First-principles data

Q: What does HSE06@PBE give for a neutral selenium vacancy (V$_{\mathrm{Se}}$) in Ga$_{3}$InS$_{3}$Se [P3m1, No. 156] (simulation box of 32 atoms)?
A: The computed largest spacing between adjacent energy levels near the Fermi level is 0.734 eV and the computed ε(lowest unoccupied) − ε(highest occupied) is 0.734 eV.

Task: estimate the GGA-PBE result for Ge$_{5}$Si$_{6}$Sn [P3m1, No. 156].
Answer: computed largest spacing between adjacent energy levels near the Fermi level 0.201 eV and computed ε(lowest unoccupied) − ε(highest occupied) 0.201 eV

Q: What does HSE give for GeN$_{4}$Si$_{2}$ [Cc, No. 9]?
A: The computed largest spacing between adjacent energy levels near the Fermi level is 5.016 eV and the computed ε(lowest unoccupied) − ε(highest occupied) is 5.016 eV.

Q: What does mBJ give for a neutral O vacancy (4-fold site) in Al3InO6 [R3] (40-atom cell)?
A: The computed largest spacing between adjacent energy levels near the Fermi level is 3.853 eV and the computed ε(lowest unoccupied) − ε(highest occupied) is 3.853 eV.

Task: estimate the HSEsol result for a neutral tellurium-on-mercury antisite defect (Te$_{\mathrm{Hg}}$) in CdHgMg$_{2}$Te$_{4}$ [Pm, No. 6] (simulation box of 32 atoms).
Answer: computed largest spacing between adjacent energy levels near the Fermi level 1.318 eV and computed ε(lowest unoccupied) − ε(highest occupied) 1.318 eV

Q: What does GGA-PBE give for the neutral point defect Nᵢ in Al1 Ga1 In2 N4 [I4̄] (supercell of 32 atoms)?
A: The computed largest spacing between adjacent energy levels near the Fermi level is 0.946 eV and the computed ε(lowest unoccupied) − ε(highest occupied) is 0.000 eV.

Task: estimate the PBE+D3(BJ) result for ordered GaTe₀.₅Se₀.₂₅S₀.₂₅ [No. 156].
Answer: computed largest spacing between adjacent energy levels near the Fermi level 0.259 eV and computed ε(lowest unoccupied) − ε(highest occupied) 0.259 eV

Task: estimate the HSE result for a neutral aluminum vacancy (V$_{\mathrm{Al}}$) (site 2 of 3) in Al$_{3}$O$_{6}$Sc [R3, No. 146] (simulation box of 40 atoms).
Answer: computed largest spacing between adjacent energy levels near the Fermi level 5.710 eV, computed ε(lowest unoccupied) − ε(highest occupied) 0.264 eV, net spin magnetic moment per cell 3 μB and highest spin moment of any atom 0.531 μB